Computed values

## HfH₂Cl₂ + H₂ → HfH₃Cl + HCl (gas-phase protonolysis)
collision-limit rate theory on PBE0-D3(BJ)//ωB97X-D3(BJ) results
remark: the same calculation in ωB97M-V missed its lab check on rates; no saddle was found, and the real rate may be far lower
log10 k∞ at 100 °C (upper limit, k∞ in cm³ molecule⁻¹ s⁻¹): -37.2
log10 k∞ at 200 °C (upper limit, k∞ in cm³ molecule⁻¹ s⁻¹): -31.1
log10 k∞ at 300 °C (upper limit, k∞ in cm³ molecule⁻¹ s⁻¹): -27.1
log10 k∞ at 400 °C (upper limit, k∞ in cm³ molecule⁻¹ s⁻¹): -24.3

## ligand-exchange pathway from WCl₅ + Al(C₂H₅)₃ to W(C₂H₅)Cl₄ + Al(C₂H₅)₂Cl in the gas phase
collision theory for hard spheres 5 Å across results
remark: not checked against measurements; no saddle was found, and the real rate may be far lower
log10 k∞ at 100 °C (upper limit, k∞ in cm³ molecule⁻¹ s⁻¹): -9.6
log10 k∞ at 200 °C (upper limit, k∞ in cm³ molecule⁻¹ s⁻¹): -9.6
log10 k∞ at 300 °C (upper limit, k∞ in cm³ molecule⁻¹ s⁻¹): -9.5
log10 k∞ at 400 °C (upper limit, k∞ in cm³ molecule⁻¹ s⁻¹): -9.5

## gas-phase oxidative addition CoCp(CO) + HBr → CoHCpBr(CO)
collision-limit rate theory on ωB97M-V//ωB97X-D3(BJ) results
remark: this method missed its lab check on rates; no saddle was found, and the real rate may be far lower; a species has a lower, rearranged form; needs a change of spin, so may be far slower; another path, which needs no crossing of spins, may set the rate; may be far slower at low pressure
common logarithm of an upper bound on the second-order rate constant in cm³/molecule/s (100 °C, singlet reaction path, infinite-pressure limit): -9.5
common logarithm of an upper bound on the second-order rate constant in cm³/molecule/s (200 °C, singlet reaction path, infinite-pressure limit): -9.5
common logarithm of an upper bound on the second-order rate constant in cm³/molecule/s (300 °C, singlet reaction path, infinite-pressure limit): -9.4
common logarithm of an upper bound on the second-order rate constant in cm³/molecule/s (400 °C, singlet reaction path, infinite-pressure limit): -9.5

## the gas-phase protolysis GaF3 + CH3CH2OH → Ga(CH3CH2O)F2 + HF
collision-limit rate theory on r2SCAN-D4//ωB97X-D3(BJ) results
remark: the same calculation in ωB97M-V missed its lab check on rates; no saddle was found, and the real rate may be far lower; the pair may be trapped as a complex
log10 k∞ at 100 °C (upper limit, k∞ in cm³ molecule⁻¹ s⁻¹): -12.0
log10 k∞ at 200 °C (upper limit, k∞ in cm³ molecule⁻¹ s⁻¹): -11.6
log10 k∞ at 300 °C (upper limit, k∞ in cm³ molecule⁻¹ s⁻¹): -11.3
log10 k∞ at 400 °C (upper limit, k∞ in cm³ molecule⁻¹ s⁻¹): -11.1

## gas-phase protolysis Cu(P(CH3)3)(acac) + N2H4 → Cu(P(CH3)3)(NH2NH) + Hacac, Hacac: acetylacetone (enol), acac: acetylacetonate
collision-limit rate theory on ωB97M-V//ωB97X-D3(BJ) results
remark: this method missed its lab check on rates; no saddle was found, and the real rate may be far lower
log10 k∞ at 100 °C (upper limit, k∞ in cm³ molecule⁻¹ s⁻¹): -24.4
log10 k∞ at 200 °C (upper limit, k∞ in cm³ molecule⁻¹ s⁻¹): -20.9
log10 k∞ at 300 °C (upper limit, k∞ in cm³ molecule⁻¹ s⁻¹): -18.7
log10 k∞ at 400 °C (upper limit, k∞ in cm³ molecule⁻¹ s⁻¹): -17.0

## ligand-exchange pathway from TaH(CH₃)₃Cl + BH₃ to TaH₂(CH₃)₃ + BH₂Cl in the gas phase
collision-limit rate theory on r2SCAN-D4//ωB97X-D3(BJ) results
remark: not checked against measurements; no saddle was found, and the real rate may be far lower; the pair may be trapped as a complex
log10 k∞ at 100 °C (upper limit, k∞ in cm³ molecule⁻¹ s⁻¹): -19.1
log10 k∞ at 200 °C (upper limit, k∞ in cm³ molecule⁻¹ s⁻¹): -16.7
log10 k∞ at 300 °C (upper limit, k∞ in cm³ molecule⁻¹ s⁻¹): -15.1
log10 k∞ at 400 °C (upper limit, k∞ in cm³ molecule⁻¹ s⁻¹): -14.0

## Sn(NH₂)₂Cl₂ + NH₃ → Sn(NH₂)₃Cl + HCl (gas-phase protonolysis)
collision-limit rate theory on CCSD(T)//ωB97X-D3(BJ) results
remark: the same calculation in ωB97M-V missed its lab check on rates; no saddle was found, and the real rate may be far lower
log10 k∞ at 100 °C (upper limit, k∞ in cm³ molecule⁻¹ s⁻¹): -20.5
log10 k∞ at 200 °C (upper limit, k∞ in cm³ molecule⁻¹ s⁻¹): -18.1
log10 k∞ at 300 °C (upper limit, k∞ in cm³ molecule⁻¹ s⁻¹): -16.6
log10 k∞ at 400 °C (upper limit, k∞ in cm³ molecule⁻¹ s⁻¹): -15.4

## ligand-exchange pathway from CuI + Al(C₂H₅)₃ to Cu(C₂H₅) + Al(C₂H₅)₂I in the gas phase
collision-limit rate theory on CCSD(T)//ωB97X-D3(BJ) results
remark: not checked against measurements; no saddle was found, and the real rate may be far lower; the pair may be trapped as a complex
log10 k∞ at 100 °C (upper limit, k∞ in cm³ molecule⁻¹ s⁻¹): -10.6
log10 k∞ at 200 °C (upper limit, k∞ in cm³ molecule⁻¹ s⁻¹): -10.2
log10 k∞ at 300 °C (upper limit, k∞ in cm³ molecule⁻¹ s⁻¹): -10.0
log10 k∞ at 400 °C (upper limit, k∞ in cm³ molecule⁻¹ s⁻¹): -9.8